First-principles data

When HfPtRh2 (P4/mmm, no. 123) is calculated with r²SCAN, the lowest optical phonon at the zone centre (negative if imaginary) is 120.5 cm⁻¹.